Calculations on Sr3Ti2O7:Ba (Ruddlesden-Popper structure, 2 Ba in place of Sr per 2 f.u.) (lowest arrangement found, stress-free, space group I4/mmm, the ideal Ruddlesden-Popper cell's axes a ≤ b) with r²SCAN+rVV10 (remark: this method missed its lab check) yield a frequency of the soft mode polarized along a of 80 1/cm, a frequency of the soft mode polarized along b of 80 1/cm, a soft-mode frequency along the c axis of 210 1/cm, a relative weight of the soft mode in the phonon part of the permittivity (E ∥ a) of 0.50, a fraction of the b-axis ionic permittivity due to the soft mode of 0.50 and a soft-mode fraction of the ionic dielectric constant along c of 0.26.

Calculations on (Sr, F) co-doped rutile TiO2 with 1 Sr replacing Ti and 2 F replacing O in 8 formula units (lowest-energy configuration found, zero stress, space group Imm2, ideal rutile axes a ≤ b) with LDA (remark: the same calculation in r2SCAN+rVV10 missed its lab check; undoped rutile TiO2 comes out much too soft) yield a frequency of the soft mode polarized along a of 32 1/cm, a frequency of the soft mode polarized along b of 32 1/cm, a soft-mode frequency along the c axis of 239 1/cm, a relative weight of the soft mode in the phonon part of the permittivity (E ∥ a) of 0.11, a fraction of the b-axis ionic permittivity due to the soft mode of 0.11 and a soft-mode fraction of the ionic dielectric constant along c of 0.29.

With PBEsol, we obtain for anatase TiO2 with 1 Al for Ti and 1 interstitial H in 16 formula units (lowest arrangement found, stress-free, space group P1, the ideal anatase cell's axes a ≤ b) (remark: the same calculation in r2SCAN+rVV10 missed its lab check) a frequency of the soft mode polarized along a of 193 1/cm, a frequency of the soft mode polarized along b of 244 1/cm, a soft-mode frequency along the c axis of 317 1/cm, a relative weight of the soft mode in the phonon part of the permittivity (E ∥ a) of 0.16, a fraction of the b-axis ionic permittivity due to the soft mode of 0.27 and a soft-mode fraction of the ionic dielectric constant along c of 0.14.

Calculations on perovskite SrZrO3:Ba (6 Ba_Sr per 8 f.u.) (single quasirandom supercell, fully relaxed at zero pressure, P21/m phase, pseudocubic lattice parameters a ≤ b ≤ c) with r²SCAN+rVV10 (remark: this method missed its lab check; its symmetry isn't settled) yield a frequency of the soft mode polarized along a of 81 1/cm, a frequency of the soft mode polarized along b of 73 1/cm, a soft-mode frequency along the c axis of 131 1/cm, a relative weight of the soft mode in the phonon part of the permittivity (E ∥ a) of 0.19, a fraction of the b-axis ionic permittivity due to the soft mode of 0.20 and a soft-mode fraction of the ionic dielectric constant along c of 0.32.

Calculations on a (001) superlattice of perovskite SrTiO3 and SrHfO3 (1 and 1 cation planes in turn, stress-free, space group Pc, pseudocubic axes a ≤ b) with PBEsol (remark: the same calculation in r2SCAN+rVV10 missed its lab check; the cell is polar, so this may be a frozen ferroelectric's response; its symmetry isn't settled; omits the quantum motion that keeps real SrTiO3 non-polar) yield a frequency of the soft mode polarized along a of 24 1/cm, a frequency of the soft mode polarized along b of 24 1/cm, a soft-mode frequency along the c axis of 185 1/cm, a relative weight of the soft mode in the phonon part of the permittivity (E ∥ a) of 0.12, a fraction of the b-axis ionic permittivity due to the soft mode of 0.12 and a soft-mode fraction of the ionic dielectric constant along c of 0.59.

With r²SCAN+rVV10, we obtain for a perovskite (SrTiO3)_4 cell with 1 O missing and Na occupying 2 of the Sr positions (zero-stress geometry with Cm symmetry, lowest-energy atomic arrangement found, axes chosen so that a_pc ≤ b_pc ≤ c_pc) (remark: this method missed its lab check; omits the quantum motion that keeps real SrTiO3 non-polar) a frequency of the soft mode polarized along a of 119 1/cm, a frequency of the soft mode polarized along b of 194 1/cm, a soft-mode frequency along the c axis of 332 1/cm, a relative weight of the soft mode in the phonon part of the permittivity (E ∥ a) of 0.26, a fraction of the b-axis ionic permittivity due to the soft mode of 0.12 and a soft-mode fraction of the ionic dielectric constant along c of 0.12.

Calculations on anatase TiO2 with 1 Gd for Ti and 1 F for O in 8 formula units (lowest arrangement found, stress-free, space group Cm, the ideal anatase cell's axes a ≤ b) with r²SCAN+rVV10 (remark: this method missed its lab check; the cell is polar, so this may be a frozen ferroelectric's response) yield a frequency of the soft mode polarized along a of 136 1/cm, a frequency of the soft mode polarized along b of 35 1/cm, a soft-mode frequency along the c axis of 344 1/cm, a relative weight of the soft mode in the phonon part of the permittivity (E ∥ a) of 0.11, a fraction of the b-axis ionic permittivity due to the soft mode of 0.29 and a soft-mode fraction of the ionic dielectric constant along c of 0.13.

With LDA, we obtain for a (001) superlattice of anatase TiO2 and ZrO2 (1 and 1 cation planes in turn, stress-free, space group C2, the ideal anatase cell's axes a ≤ b) (remark: the same calculation in r2SCAN+rVV10 missed its lab check; the cell is polar, so this may be a frozen ferroelectric's response) a frequency of the soft mode polarized along a of 105 1/cm, a frequency of the soft mode polarized along b of 105 1/cm, a soft-mode frequency along the c axis of 105 1/cm, a relative weight of the soft mode in the phonon part of the permittivity (E ∥ a) of 0.51, a fraction of the b-axis ionic permittivity due to the soft mode of 0.51 and a soft-mode fraction of the ionic dielectric constant along c of 0.38.

With r²SCAN+rVV10, we obtain for CaTiO3 with the perovskite structure ((110) epilayer, -2% equibiaxial strain, Pnma, pseudocubic axes chosen so that a ≤ b) (remark: this method missed its lab check; r2SCAN+rVV10 missed a lab check of how strain shifts anatase's soft mode) a frequency of the soft mode polarized along a of 61 1/cm, a frequency of the soft mode polarized along b of 61 1/cm, a soft-mode frequency along the c axis of 185 1/cm, a relative weight of the soft mode in the phonon part of the permittivity (E ∥ a) of 0.63, a fraction of the b-axis ionic permittivity due to the soft mode of 0.63 and a soft-mode fraction of the ionic dielectric constant along c of 0.54.

Calculations on SrZrO3 with the perovskite structure ((110) epilayer, -2% equibiaxial strain, Pnma, pseudocubic axes chosen so that a ≤ b) with PBEsol (remark: the same calculation in r2SCAN+rVV10 missed its lab check; r2SCAN+rVV10 missed a lab check of how strain shifts anatase's soft mode) yield a frequency of the soft mode polarized along a of 154 1/cm, a frequency of the soft mode polarized along b of 154 1/cm, a soft-mode frequency along the c axis of 142 1/cm, a relative weight of the soft mode in the phonon part of the permittivity (E ∥ a) of 0.13, a fraction of the b-axis ionic permittivity due to the soft mode of 0.13 and a soft-mode fraction of the ionic dielectric constant along c of 0.27.

With LDA, we obtain for TiO2 with a rutile-type crystal structure ((100) film strained 25% of the way to the lattice of RuO2, space group Pnnm, the ideal rutile cell's axes) (remark: the same calculation in r2SCAN+rVV10 missed its lab check; functionals disagree on whether it's polar; r2SCAN+rVV10 missed a lab check of how strain shifts anatase's soft mode; undoped rutile TiO2 comes out much too soft) a frequency of the soft mode polarized along a of 115 1/cm, a frequency of the soft mode polarized along b of 119 1/cm, a soft-mode frequency along the c axis of 86 1/cm, a relative weight of the soft mode in the phonon part of the permittivity (E ∥ a) of 0.98, a fraction of the b-axis ionic permittivity due to the soft mode of 0.98 and a soft-mode fraction of the ionic dielectric constant along c of 1.

With PBEsol, we obtain for Si-doped rutile TiO2 (1 Si replacing Ti in 8 formula units) (fully strained (101) epi film on RuO2, SG P-1, ideal rutile a, b, c axes) (remark: the same calculation in r2SCAN+rVV10 missed its lab check; r2SCAN+rVV10 missed a lab check of how strain shifts anatase's soft mode; undoped rutile TiO2 comes out much too soft) a frequency of the soft mode polarized along a of 78 1/cm, a frequency of the soft mode polarized along b of 78 1/cm, a soft-mode frequency along the c axis of 116 1/cm, a relative weight of the soft mode in the phonon part of the permittivity (E ∥ a) of 0.12, a fraction of the b-axis ionic permittivity due to the soft mode of 0.11 and a soft-mode fraction of the ionic dielectric constant along c of 0.44.

With PBEsol, we obtain for the rock-salt polymorph of ZnO (stress-free, space group Fm-3m, pseudocubic axes a ≤ b ≤ c) (remark: the same calculation in r2SCAN+rVV10 missed its lab check; the relaxation didn't fully converge) a frequency of the soft mode polarized along a of 234 1/cm, a frequency of the soft mode polarized along b of 234 1/cm and a soft-mode frequency along the c axis of 234 1/cm.

With r²SCAN+rVV10, we obtain for (Ga + Ta)-doped rutile TiO2 (8-f.u. cell, Ti sites substituted with 2 Ga and 2 Ta) (lowest-energy configuration in the search, zero-stress geometry, symmetry Cm, a ≤ b along the parent rutile axes) (remark: this method missed its lab check; functionals disagree on whether it's polar; the cell is polar, so this may be a frozen ferroelectric's response; undoped rutile TiO2 comes out much too soft) a frequency of the soft mode polarized along a of 49 1/cm, a frequency of the soft mode polarized along b of 49 1/cm, a soft-mode frequency along the c axis of 115 1/cm, a relative weight of the soft mode in the phonon part of the permittivity (E ∥ a) of 0.59, a fraction of the b-axis ionic permittivity due to the soft mode of 0.59 and a soft-mode fraction of the ionic dielectric constant along c of 0.28.

Calculations on MgO in the rock-salt structure with Be occupying 2 of the 16 Mg sites in the cell ((111)-oriented film, +2% biaxial epitaxial strain, one SQS supercell, P1 symmetry, a_pc ≤ b_pc ≤ c_pc) with LDA (remark: the same calculation in r2SCAN+rVV10 missed its lab check; r2SCAN+rVV10 missed a lab check of how strain shifts anatase's soft mode) yield a frequency of the soft mode polarized along a of 419 1/cm, a frequency of the soft mode polarized along b of 419 1/cm, a soft-mode frequency along the c axis of 383 1/cm, a relative weight of the soft mode in the phonon part of the permittivity (E ∥ a) of 0.11, a fraction of the b-axis ionic permittivity due to the soft mode of 0.11 and a soft-mode fraction of the ionic dielectric constant along c of 0.14.

With LDA, we obtain for perovskite CaTiO3 with 1 Nb for Ti and 1 N for O in 8 formula units (lowest arrangement found, stress-free, space group P1, pseudocubic axes a ≤ b ≤ c) (remark: the same calculation in r2SCAN+rVV10 missed its lab check; functionals disagree on how polar it is; the cell is polar, so this may be a frozen ferroelectric's response) a frequency of the soft mode polarized along a of 112 1/cm, a frequency of the soft mode polarized along b of 75 1/cm, a soft-mode frequency along the c axis of 81 1/cm, a relative weight of the soft mode in the phonon part of the permittivity (E ∥ a) of 0.10, a fraction of the b-axis ionic permittivity due to the soft mode of 0.41 and a soft-mode fraction of the ionic dielectric constant along c of 0.17.